1. tetragonal Hf$_{4}$Pt$_{4}$TlInSb$_{2}$ (space group I-4, no. 82): PET-OMat-S+D3(BJ) (machine-learned potential) formation energy -0.82 eV per atom
2. tetragonal Pd$_{8}$Al (space group I4/mmm, no. 139): DFT (LDA) (remark: doubtful: it includes the strain energy of another functional's geometry) formation energy -0.31 eV per atom
3. D022 NbAl$_{3}$: PET-MAD-S 1.6 (machine-learned potential) volume 15.8 Å³ per atom
4. tetragonal RuIrNi$_{4}$Al$_{2}$C (space group P4/mmm, no. 123), uniaxial strain ε = +1.2% along [110]: PBEsol+DMFT calculated band gap 0.00 eV
5. Lu3CAs (space group Cmcm): DFT-PBEsol (remark: without LO-TO splitting) highest zone-center phonon 479 cm⁻¹
6. HgI (space group Pm-3m), at 0.5 GPa: r2SCAN+D3(BJ) density of states within about 0.2 eV of the Fermi level 0.322 states/eV per atom, mean Fermi velocity 8.755 10⁵ m/s, enthalpy relative to the I4/mmm structure 271.7 meV/atom
7. hexagonal SiGe (space group P-6m2, no. 187): optB88-vdW volume 22.2 Å³ per atom
8. In5GaN5As (space group P3m1): DFT-PBEsol calculated band gap 0.00 eV